Relaxed structures from a DFT study of these cases:
- C on N's site with added H near the interface of SiO2 on the polar faces of GaN
- C on N's site near the interface of SiO2 on the polar faces of GaN

They can include metastable forms and reference structures, such as a clean host or a free molecule. Learned potentials proposed many of the starting structures, and made any amorphous part.

A periodic cell (CGa79H6N74O73Si33, charge +2, net moment 1 μB), relaxed in HSE06:
266
Lattice="11.4786 0 0 -0.4415 11.4701 0 0.483 -0.349 25.1699" pbc="T T T"
N 2.324 8.873 0.44
N 8.482 7.232 0.505
N 4.614 11.142 0.603
N 9.405 4.213 0.701
N 6.269 4.913 0.743
N 3.244 5.763 0.722
N 0.142 6.51 0.724
N 5.432 8.04 0.69
N 1.917 0.492 0.844
N 1.035 3.501 0.847
N 10.735 9.595 0.823
N 7.742 10.378 0.844
N 10.335 1.216 0.9
N 7.215 1.956 0.889
N 4.132 2.754 0.963
Ga 8.035 5.462 1.248
Ga 10.278 7.767 1.24
Ga 4.094 9.378 1.207
Ga 3.745 0.916 1.339
Ga 1.903 7.091 1.26
Ga 7.22 8.574 1.311
Ga 1.054 10.121 1.305
Ga 6.78 0.143 1.367
Ga 8.996 2.459 1.414
Ga 2.787 4.027 1.433
Ga 11.147 4.769 1.351
Ga 5.019 6.231 1.365
Ga 0.585 1.736 1.477
Ga 5.901 3.218 1.512
Ga 9.477 10.918 1.477
N 10.276 7.811 3.24
N 4.112 9.351 3.22
N 6.771 0.157 3.334
N 3.703 0.93 3.325
N 11.175 4.763 3.314
N 8.084 5.532 3.25
N 5.008 6.29 3.317
N 1.921 7.081 3.254
N 7.21 8.569 3.272
N 1.046 10.105 3.277
N 0.605 1.717 3.404
N 8.97 2.469 3.372
N 5.891 3.231 3.432
N 2.792 4.017 3.372
N 9.439 10.879 3.406
Ga 1.935 0.418 3.932
Ga 9.404 4.269 3.921
Ga 3.238 5.81 3.942
Ga 0.143 6.561 3.886
Ga 8.531 7.299 3.912
Ga 5.436 8.084 3.904
Ga 2.37 8.849 3.916
Ga 10.762 9.577 3.923
Ga 7.654 10.352 3.941
Ga 4.566 11.116 3.936
Ga 10.31 1.206 3.988
Ga 7.21 1.937 3.985
Ga 4.11 2.718 3.984
Ga 1.023 3.51 3.974
Ga 6.344 5.033 3.959
N 1.92 0.429 5.894
N 10.309 1.202 5.943
N 7.191 1.958 5.93
N 4.107 2.737 5.944
N 1.024 3.502 5.917
N 9.418 4.264 5.876
N 6.342 5.042 5.93
N 3.25 5.809 5.909
N 0.148 6.566 5.885
N 8.533 7.32 5.891
N 5.448 8.084 5.892
N 2.37 8.858 5.9
N 10.765 9.599 5.891
N 7.65 10.364 5.905
N 4.565 11.129 5.913
Ga 6.775 0.173 6.536
Ga 3.674 0.937 6.521
Ga 0.613 1.711 6.524
Ga 8.959 2.481 6.492
Ga 5.885 3.258 6.548
Ga 2.777 4.028 6.523
Ga 11.178 4.769 6.494
Ga 8.125 5.526 6.535
Ga 1.919 7.074 6.503
Ga 10.29 7.837 6.517
Ga 7.208 8.592 6.538
Ga 4.139 9.352 6.537
Ga 1.038 10.133 6.516
Ga 9.424 10.868 6.496
Ga 5.018 6.307 6.555
N 8.931 2.469 8.43
N 6.774 0.197 8.504
N 3.655 0.945 8.486
N 0.619 1.713 8.495
N 5.841 3.263 8.508
N 2.734 4.047 8.478
N 11.162 4.763 8.461
N 4.995 6.31 8.541
N 1.912 7.086 8.49
N 10.281 7.876 8.507
N 7.191 8.646 8.516
N 4.144 9.362 8.536
N 1.041 10.162 8.507
N 9.432 10.873 8.458
C 8.005 5.58 8.582
Ga 10.285 1.217 8.977
Ga 4.063 2.761 9.037
Ga 0.116 6.556 8.992
Ga 7.171 1.997 9.113
Ga 0.999 3.495 9.147
Ga 9.414 4.198 9.075
Ga 3.24 5.787 9.117
Ga 2.353 8.884 9.056
Ga 10.766 9.65 9.107
Ga 7.676 10.413 9.137
Ga 4.566 11.188 9.082
Ga 1.926 0.455 9.178
Ga 8.488 7.372 9.154
Ga 5.475 8.069 9.171
Ga 6.258 5.004 9.285
N 10.242 1.265 10.861
N 4 2.822 10.927
N 9.368 4.263 11.011
N 0.142 6.592 10.958
N 7.131 2.01 11.08
N 3.215 5.815 11.114
N 2.376 8.889 11.073
N 10.81 9.631 11.15
N 7.744 10.429 11.097
N 4.542 11.21 11.07
N 0.924 3.472 11.152
N 8.505 7.351 11.18
N 5.48 8.098 11.208
N 1.948 0.463 11.275
N 6.205 5.015 11.336
Ga 1.897 7.093 11.351
Ga 10.29 7.837 11.439
Ga 4.161 9.414 11.428
Ga 0.449 1.633 11.643
Ga 9.523 11.003 11.634
Ga 6.8 0.214 11.696
Ga 3.764 1.104 11.697
Ga 8.923 2.473 11.653
Ga 5.724 3.163 11.728
Ga 11.113 4.82 11.666
Ga 2.711 4.01 11.775
Ga 8.054 5.508 11.754
Ga 7.261 8.69 11.867
Ga 1.077 10.13 11.881
Ga 4.918 6.346 11.952
O 10.968 0.321 13.145
O 4.856 2.035 13.174
H 2.756 3.989 13.303
O 11.049 5.534 13.341
O 8.993 2.008 13.408
O 6.157 11.265 13.417
O 8.396 5.272 13.496
O 1.43 9.616 13.611
O 7.378 8.924 13.661
O 4.588 6.624 13.775
Si 9.838 0.908 14.228
Si 9.769 5.396 14.313
Si 7.062 10.343 14.372
O 8.481 11.112 14.673
Si 4.909 2.34 14.791
O 6.028 3.53 14.916
O 3.626 10.268 14.932
Si 2.226 9.505 14.971
Si 3.882 6.515 15.189
O 2.635 7.792 15.176
O 3.438 2.799 15.29
O 9.953 4.116 15.26
O 2.788 5.334 15.315
O 9.704 6.717 15.275
O 10.592 1.566 15.488
H 1.856 7.35 15.551
O 5.288 1.048 15.657
O 6.13 10.194 15.705
O 0.908 3.423 15.785
Si 2.44 3.869 15.97
O 7.393 5.718 15.992
Si 4.726 10.939 15.973
Si 10.831 3.059 16.076
Si 6.782 4.207 16.201
O 1.403 9.714 16.295
Si 8.562 6.811 16.415
O 4.726 6.726 16.552
O 8.193 8.381 16.658
O 7.839 3.159 16.802
O 10.41 9.834 16.846
O 5.588 4.394 17.284
O 2.678 4.017 17.524
Si 0.38 9.615 17.546
Si 8.949 9.552 17.504
O 4.161 10.715 17.459
O 10.309 3.109 17.618
O 8.005 10.848 17.705
Si 5.258 5.858 17.89
O 9.115 6.32 17.853
Si 8.757 3.061 18.148
O 0.541 8.145 18.232
O 0.787 10.8 18.562
O 6.6 6.355 18.67
O 8.468 1.69 18.919
Si 2.717 4.797 18.926
O 4.043 5.743 18.933
Si 4.775 -0.234 19
Si 7.908 0.187 19.025
O 9.379 9.137 19.013
O 6.319 0.176 19.132
O 8.314 4.265 19.146
O 1.429 5.761 19.086
Si 8.132 5.875 19.067
O 3.9 1.114 19.224
Si 0.964 7.247 19.539
O 2.804 3.598 19.973
O 3.904 10.013 19.981
Si 1.1 -0.183 20.118
O 2.245 7.953 20.207
Si 3.088 2.043 20.296
O 1.624 1.321 20.375
O 8.588 6.566 20.438
Si 9.377 10.042 20.372
O 8.033 10.924 20.355
O 10.586 11.106 20.503
O 11.204 7.075 20.579
Si 2.789 9.298 20.927
O 1.542 10.317 21.045
Si 9.762 7.306 21.276
O 9.486 8.887 21.47
O 4.001 2.169 21.614
O 5.361 0.044 22.338
O 3.225 8.88 22.432
Si 4.859 1.491 22.788
O 9.659 6.73 22.806
O 5.734 8.972 23.409
O 6.069 2.264 23.541
O 4.943 4.497 23.506
O 11.089 4.61 23.547
O 1.122 7.671 23.536
O 9.806 2.251 23.622
O 8.389 4.437 23.647
O 2.354 5.065 23.566
O 1.143 1.19 23.734
O 6.989 6.578 23.657
O 7.811 -0.239 23.812
O 4.294 6.932 23.814
O 8.341 8.644 23.829
Si 2.311 8.704 23.781
Ga 5.627 10.712 23.772
O 9.931 10.662 23.83
O 3.718 1.083 23.936
Ga 6.627 4.024 23.95
Ga 0.79 5.913 23.931
Si 8.545 7.057 23.933
O 1.719 10.222 23.868
Si 9.818 3.789 24.045
Ga 10.875 0.906 24.089
Si 3.802 5.404 24.093
Si 5.756 7.575 24.088
Si 8.468 10.176 24.244
Si 2.349 0.303 24.254
H 7.666 1.575 25.034
H 1.533 3.105 24.994
H 11.161 9.365 24.977
H 4.685 2.425 25.117

A periodic cell (CGa79H7N74O73Si33), relaxed in r2SCAN:
267
Lattice="11.4786 0 0 -0.4415 11.4701 0 0.483 -0.349 25.1699" pbc="T T T"
N 2.305 8.849 0.431
N 8.461 7.203 0.502
N 4.595 11.113 0.599
N 9.385 4.181 0.689
N 6.251 4.881 0.737
N 3.225 5.733 0.709
N 0.122 6.482 0.703
N 5.412 8.012 0.679
N 1.891 0.461 0.842
N 1.016 3.466 0.836
N 10.713 9.564 0.816
N 7.722 10.356 0.837
N 10.319 1.185 0.894
N 7.196 1.922 0.883
N 4.111 2.721 0.958
Ga 10.258 7.736 1.242
Ga 4.075 9.347 1.216
Ga 3.72 0.882 1.348
Ga 11.13 4.739 1.343
Ga 8.017 5.432 1.257
Ga 1.883 7.062 1.26
Ga 7.199 8.549 1.318
Ga 1.031 10.089 1.314
Ga 6.758 0.112 1.383
Ga 8.977 2.425 1.417
Ga 2.766 3.996 1.431
Ga 4.999 6.203 1.365
Ga 0.566 1.703 1.493
Ga 5.881 3.183 1.513
Ga 9.457 10.887 1.487
N 8.064 5.491 3.247
N 1.901 7.044 3.244
N 10.257 7.775 3.229
N 4.094 9.313 3.219
N 6.752 0.116 3.342
N 3.68 0.887 3.328
N 11.159 4.722 3.299
N 4.987 6.255 3.305
N 7.189 8.535 3.27
N 1.024 10.068 3.276
N 0.584 1.675 3.413
N 8.95 2.423 3.368
N 5.868 3.184 3.425
N 2.77 3.975 3.363
N 9.418 10.839 3.41
Ga 9.39 4.223 3.92
Ga 3.218 5.768 3.945
Ga 0.121 6.521 3.895
Ga 8.513 7.264 3.917
Ga 5.417 8.044 3.925
Ga 2.35 8.813 3.928
Ga 10.745 9.537 3.942
Ga 1.913 0.374 3.962
Ga 10.289 1.163 4.016
Ga 7.189 1.897 4.003
Ga 4.086 2.676 3.999
Ga 1.004 3.471 3.99
Ga 6.312 4.99 3.963
Ga 7.636 10.311 3.969
Ga 4.544 11.075 3.959
N 1.896 0.377 5.915
N 7.171 1.909 5.941
N 1.005 3.455 5.922
N 9.411 4.201 5.862
N 6.313 4.99 5.907
N 3.231 5.756 5.894
N 0.128 6.519 5.87
N 8.517 7.273 5.876
N 5.433 8.037 5.903
N 2.354 8.823 5.892
N 10.751 9.553 5.896
N 7.637 10.315 5.926
N 4.545 11.081 5.925
N 10.288 1.151 5.963
N 4.079 2.688 5.95
Ga 8.94 2.432 6.526
Ga 11.161 4.726 6.521
Ga 8.114 5.462 6.483
Ga 1.907 7.033 6.504
Ga 10.273 7.79 6.539
Ga 9.416 10.811 6.548
Ga 6.755 0.121 6.57
Ga 3.652 0.887 6.556
Ga 0.594 1.667 6.562
Ga 5.858 3.214 6.562
Ga 2.753 3.987 6.558
Ga 4.986 6.254 6.577
Ga 7.199 8.538 6.577
Ga 4.117 9.3 6.577
Ga 1.018 10.077 6.573
H 7.186 6.17 8.056
N 1.917 7.044 8.432
N 6.755 0.138 8.528
N 3.631 0.889 8.509
N 0.596 1.668 8.52
N 8.905 2.45 8.455
N 5.806 3.2 8.511
N 2.701 4.005 8.501
N 11.12 4.72 8.466
N 10.281 7.831 8.495
N 9.429 10.815 8.499
C 7.957 5.579 8.559
N 4.969 6.254 8.555
N 7.199 8.571 8.552
N 4.127 9.304 8.553
N 1.02 10.096 8.551
Ga 10.257 1.178 9.015
Ga 0.147 6.528 9.002
Ga 7.147 1.945 9.136
Ga 4.02 2.71 9.075
Ga 9.337 4.228 9.093
Ga 2.331 8.792 9.144
Ga 4.538 11.124 9.13
Ga 1.897 0.397 9.228
Ga 0.955 3.461 9.184
Ga 3.193 5.771 9.184
Ga 5.461 8.015 9.222
Ga 10.755 9.562 9.214
Ga 7.665 10.35 9.176
Ga 6.195 4.917 9.338
Ga 8.556 7.337 9.267
N 10.217 1.193 10.893
N 0.21 6.529 10.869
N 3.97 2.757 10.962
N 9.329 4.224 11.039
N 7.109 1.962 11.087
N 3.209 5.766 11.112
N 2.364 8.801 11.094
N 7.73 10.374 11.128
N 4.525 11.15 11.117
N 0.88 3.434 11.207
N 8.514 7.298 11.241
N 5.479 8.047 11.247
N 1.914 0.411 11.286
N 6.182 4.942 11.324
N 10.787 9.499 11.259
Ga 4.12 9.338 11.488
Ga 11.082 4.847 11.592
Ga 6.789 0.165 11.709
Ga 3.73 1.042 11.743
Ga 0.418 1.579 11.709
Ga 8.907 2.432 11.659
Ga 10.355 7.608 11.705
Ga 9.528 10.917 11.685
Ga 5.699 3.105 11.77
Ga 2.697 3.999 11.8
Ga 8.001 5.461 11.776
Ga 1.879 7.002 11.791
Ga 7.26 8.633 11.918
Ga 1.091 10.041 11.921
Ga 4.888 6.27 11.991
O 10.637 6.026 13.065
O 10.958 0.35 13.188
O 4.866 2.042 13.226
H 2.702 3.942 13.326
H 1.665 6.955 13.3
O 8.947 2.025 13.43
O 6.641 -0.132 13.456
O 8.185 5.285 13.564
O 7.385 8.96 13.709
O 1.467 9.789 13.669
O 4.786 6.385 13.814
Si 9.601 5.578 14.25
Si 9.822 0.954 14.255
Si 7.066 10.386 14.418
O 8.496 11.147 14.748
Si 4.949 2.436 14.826
O 6.051 3.647 14.876
O 3.15 8.094 14.924
O 10.13 4.265 15.001
Si 2.383 9.517 14.951
O 3.55 10.659 14.959
Si 3.916 6.687 15.142
O 3.499 2.928 15.339
O 2.8 5.502 15.344
O 9.609 6.847 15.26
O 10.578 1.693 15.477
O 0.974 3.513 15.709
O 6.103 10.269 15.73
O 5.423 1.218 15.766
Si 2.486 4.034 15.948
Si 10.887 3.214 15.958
O 7.36 5.857 16.027
Si 4.731 11.097 15.989
Si 6.772 4.328 16.163
O 1.534 9.601 16.311
Si 8.513 6.959 16.431
O 4.772 6.802 16.555
O 7.899 3.309 16.708
O 8.182 8.536 16.66
O 10.497 9.884 16.856
O 5.618 4.456 17.302
O 10.344 3.35 17.496
O 2.638 4.107 17.533
Si 0.489 9.607 17.514
Si 9.019 9.662 17.492
O 4.214 10.809 17.493
O 8.109 10.987 17.684
Si 5.265 5.945 17.864
O 9.114 6.475 17.856
Si 8.808 3.212 18.057
O 0.523 8.176 18.296
O 0.899 10.804 18.547
O 6.6 6.445 18.686
O 8.553 1.83 18.837
Si 2.747 4.87 18.934
O 4.065 5.821 18.935
Si 4.865 -0.17 19.022
Si 8 0.323 18.996
O 9.377 9.207 19.014
O 6.409 0.277 19.142
O 8.346 4.375 19.097
Si 8.134 5.984 19.057
O 1.455 5.808 19.197
O 3.98 1.168 19.277
Si 0.99 7.308 19.588
O 2.893 3.665 19.981
O 4.018 10.056 20.007
Si 1.187 -0.133 20.078
O 2.269 8.05 20.237
O 1.641 1.405 20.302
Si 3.121 2.104 20.297
O 8.138 11.084 20.341
O 8.6 6.638 20.45
Si 9.425 10.113 20.366
O 10.686 11.114 20.499
O 11.232 7.146 20.644
Si 2.868 9.379 20.942
O 1.674 10.463 21.067
Si 9.771 7.372 21.294
O 9.477 8.957 21.48
O 3.969 2.189 21.668
O 5.356 0.029 22.324
O 3.254 8.929 22.462
Si 4.841 1.467 22.799
O 9.667 6.751 22.813
O 5.737 8.95 23.396
O 4.927 4.461 23.497
O 11.069 4.583 23.527
O 2.334 5.031 23.549
O 1.133 7.639 23.494
O 6.057 2.227 23.567
O 9.788 2.219 23.605
O 8.371 4.406 23.62
O 6.979 6.552 23.646
O 1.129 1.179 23.717
O 7.792 -0.256 23.792
O 4.28 6.901 23.791
O 8.321 8.627 23.825
Si 2.298 8.693 23.772
O 9.917 10.642 23.813
Ga 5.604 10.689 23.772
O 3.707 1.022 23.943
Ga 0.77 5.891 23.913
Si 8.533 7.042 23.932
O 1.646 10.19 23.87
Si 9.799 3.759 24.033
Ga 6.611 3.996 23.957
Ga 10.864 0.882 24.09
Si 3.783 5.372 24.081
Si 5.74 7.55 24.078
Si 8.45 10.162 24.235
Si 2.319 0.269 24.251
H 7.645 1.536 25.027
H 1.513 3.06 24.982
H 11.143 9.339 24.969
H 4.669 2.395 25.113

A periodic cell (CGa79H7N74O73Si33), relaxed in r2SCAN:
267
Lattice="11.4786 0 0 -0.4415 11.4701 0 0.483 -0.349 25.1699" pbc="T T T"
N 2.295 8.856 0.431
N 8.453 7.212 0.503
N 4.588 11.12 0.596
N 9.376 4.189 0.689
N 6.242 4.889 0.735
N 3.214 5.741 0.707
N 0.112 6.487 0.705
N 5.404 8.021 0.675
N 1.882 0.468 0.842
N 1.005 3.475 0.841
N 10.704 9.571 0.818
N 7.716 10.365 0.834
N 10.311 1.194 0.897
N 7.191 1.93 0.883
N 4.1 2.729 0.957
Ga 10.249 7.742 1.245
Ga 4.065 9.355 1.212
Ga 3.712 0.889 1.345
Ga 8.009 5.439 1.257
Ga 1.872 7.069 1.261
Ga 7.19 8.559 1.315
Ga 1.022 10.097 1.315
Ga 6.751 0.12 1.379
Ga 8.97 2.436 1.423
Ga 2.756 4.004 1.433
Ga 11.118 4.746 1.352
Ga 4.989 6.212 1.359
Ga 0.558 1.711 1.496
Ga 5.873 3.19 1.508
Ga 9.449 10.896 1.488
N 8.053 5.5 3.243
N 1.888 7.05 3.246
N 10.248 7.781 3.232
N 4.082 9.323 3.215
N 6.744 0.126 3.339
N 3.672 0.895 3.326
N 11.144 4.728 3.308
N 4.974 6.265 3.298
N 7.179 8.546 3.265
N 1.014 10.075 3.277
N 0.578 1.683 3.416
N 8.945 2.435 3.374
N 5.861 3.19 3.421
N 2.761 3.983 3.366
N 9.412 10.848 3.411
Ga 9.372 4.238 3.944
Ga 3.209 5.777 3.945
Ga 0.109 6.525 3.904
Ga 8.5 7.272 3.916
Ga 5.406 8.055 3.915
Ga 2.34 8.819 3.927
Ga 10.736 9.543 3.944
Ga 1.906 0.381 3.963
Ga 10.283 1.173 4.019
Ga 7.184 1.906 4.002
Ga 4.079 2.683 3.997
Ga 0.993 3.479 3.995
Ga 6.301 5 3.952
Ga 7.629 10.321 3.965
Ga 4.537 11.084 3.955
N 1.893 0.38 5.919
N 7.169 1.918 5.941
N 0.994 3.461 5.929
N 9.37 4.232 5.885
N 6.277 4.999 5.888
N 3.222 5.766 5.894
N 0.113 6.518 5.885
N 8.497 7.292 5.868
N 5.42 8.051 5.892
N 2.343 8.825 5.892
N 10.743 9.556 5.9
N 7.63 10.33 5.923
N 4.54 11.089 5.922
N 10.286 1.159 5.967
N 4.076 2.693 5.95
Ga 8.938 2.449 6.529
Ga 11.134 4.721 6.535
Ga 8.028 5.506 6.531
Ga 1.896 7.035 6.506
Ga 10.254 7.792 6.54
Ga 9.411 10.817 6.545
Ga 6.749 0.132 6.566
Ga 3.65 0.894 6.556
Ga 0.593 1.67 6.566
Ga 5.857 3.223 6.552
Ga 2.749 3.995 6.554
Ga 4.983 6.27 6.568
Ga 7.184 8.551 6.561
Ga 4.106 9.31 6.569
Ga 1.011 10.08 6.573
N 1.924 7.035 8.437
N 6.75 0.147 8.527
N 3.65 0.904 8.511
N 0.614 1.659 8.528
N 8.927 2.378 8.462
N 5.859 3.243 8.507
N 2.731 4.006 8.497
N 11.141 4.684 8.491
C 8.098 5.529 8.517
H 9.162 5.813 8.483
N 5.005 6.267 8.54
N 10.252 7.804 8.507
N 7.163 8.616 8.534
N 4.116 9.312 8.548
N 9.436 10.792 8.501
N 1.021 10.092 8.555
Ga 10.288 1.136 9.028
Ga 0.153 6.509 9.011
Ga 7.156 1.943 9.139
Ga 4.066 2.731 9.066
Ga 2.329 8.787 9.145
Ga 4.541 11.126 9.132
Ga 1.918 0.393 9.231
Ga 0.996 3.45 9.19
Ga 9.392 4.075 9.192
Ga 3.225 5.768 9.178
Ga 5.447 8.03 9.208
Ga 10.758 9.539 9.214
Ga 7.665 10.375 9.18
Ga 6.299 4.992 9.266
Ga 8.454 7.405 9.265
N 10.242 1.177 10.909
N 0.226 6.515 10.876
N 3.999 2.758 10.953
N 7.131 1.953 11.093
N 9.373 4.178 11.117
N 3.235 5.764 11.103
N 2.374 8.794 11.095
N 7.742 10.37 11.134
N 4.539 11.147 11.12
N 0.915 3.425 11.218
N 8.512 7.29 11.225
N 5.488 8.051 11.237
N 1.937 0.404 11.293
N 6.226 4.955 11.274
N 10.799 9.485 11.258
Ga 4.127 9.337 11.49
Ga 11.122 4.835 11.624
Ga 6.799 0.159 11.721
Ga 3.754 1.048 11.748
Ga 0.445 1.571 11.712
Ga 8.924 2.392 11.707
Ga 5.727 3.119 11.739
Ga 10.362 7.595 11.691
Ga 9.545 10.9 11.699
Ga 2.732 3.998 11.799
Ga 8.029 5.448 11.779
Ga 1.901 6.994 11.79
Ga 7.262 8.628 11.924
Ga 1.102 10.032 11.925
Ga 4.919 6.267 11.969
O 10.644 6.038 13.072
O 10.957 0.311 13.208
O 4.888 2.043 13.215
H 2.749 3.946 13.324
H 1.689 6.929 13.299
O 6.656 -0.153 13.466
O 8.93 1.967 13.466
O 8.19 5.31 13.571
O 7.391 8.94 13.716
O 1.474 9.769 13.671
O 4.804 6.374 13.795
Si 9.829 0.911 14.283
Si 9.612 5.576 14.255
Si 7.072 10.363 14.433
Si 4.965 2.431 14.818
O 8.503 11.109 14.787
O 6.066 3.642 14.874
O 3.179 8.09 14.915
O 10.139 4.239 14.97
Si 2.393 9.503 14.952
O 3.548 10.658 14.963
Si 3.939 6.678 15.127
O 3.514 2.922 15.334
O 2.819 5.496 15.333
O 9.637 6.826 15.286
O 10.595 1.673 15.486
O 0.984 3.508 15.687
O 6.096 10.248 15.737
O 5.435 1.21 15.757
Si 10.899 3.203 15.946
Si 2.496 4.029 15.937
O 7.38 5.843 16.038
Si 4.733 11.092 15.99
Si 6.785 4.316 16.166
O 1.542 9.573 16.311
Si 8.529 6.948 16.445
O 4.796 6.789 16.54
O 7.909 3.294 16.708
O 8.193 8.526 16.658
O 10.504 9.882 16.857
O 5.628 4.444 17.302
O 10.355 3.353 17.482
O 2.631 4.108 17.523
Si 0.496 9.599 17.514
Si 9.024 9.657 17.489
O 4.216 10.814 17.496
O 8.11 10.978 17.683
Si 5.276 5.936 17.857
O 9.125 6.475 17.873
Si 8.823 3.204 18.054
O 0.52 8.172 18.302
O 0.912 10.8 18.538
O 6.607 6.433 18.688
O 8.575 1.821 18.834
Si 2.75 4.87 18.924
O 4.067 5.822 18.918
Si 4.871 -0.171 19.026
Si 8.007 0.319 18.995
O 9.378 9.2 19.011
O 6.416 0.279 19.142
O 8.358 4.366 19.095
Si 8.14 5.975 19.065
O 1.46 5.807 19.197
O 3.987 1.167 19.284
Si 0.992 7.305 19.592
O 2.903 3.666 19.97
O 4.025 10.053 20.008
Si 1.193 -0.132 20.067
O 2.267 8.054 20.241
O 1.639 1.41 20.286
Si 3.12 2.106 20.294
O 8.143 11.078 20.34
Si 9.431 10.107 20.362
O 8.6 6.628 20.46
O 10.692 11.109 20.486
O 11.234 7.136 20.648
Si 2.87 9.383 20.943
O 1.681 10.474 21.062
Si 9.774 7.368 21.298
O 9.484 8.954 21.478
O 3.953 2.193 21.673
O 5.351 0.036 22.32
O 3.247 8.938 22.467
Si 4.833 1.471 22.8
O 9.667 6.755 22.821
O 5.732 8.957 23.39
O 4.919 4.468 23.496
O 11.062 4.586 23.526
O 2.325 5.039 23.547
O 1.124 7.644 23.494
O 6.047 2.234 23.567
O 9.779 2.224 23.606
O 8.363 4.411 23.619
O 6.974 6.561 23.644
O 1.122 1.189 23.719
O 7.786 -0.248 23.789
O 4.274 6.908 23.789
O 8.317 8.636 23.822
Si 2.287 8.7 23.774
Ga 5.599 10.696 23.768
O 9.912 10.651 23.813
O 3.702 1.021 23.944
Ga 0.76 5.896 23.914
Si 8.528 7.051 23.933
O 1.631 10.196 23.87
Si 9.791 3.765 24.033
Ga 6.603 4.003 23.956
Ga 10.858 0.891 24.092
Si 3.773 5.38 24.079
Si 5.733 7.558 24.074
Si 8.445 10.171 24.233
Si 2.309 0.275 24.251
H 7.644 1.545 25.026
H 1.5 3.07 24.988
H 11.133 9.345 24.971
H 4.656 2.405 25.112
